When TiSb2 (I4/mcm) is calculated with DFT-PBEsol, the λ⟨ω²⟩ is 40 meV² and the logarithmic average phonon frequency ω_log is 15.6 meV.
We ran r2SCAN+D3 on BaN2 (C2/c) (species: N2) and found that its N2 removal energy averaged over the entire N2 content is 2.17 eV per molecule and its maximum mass loss as N2 is 16.9 %.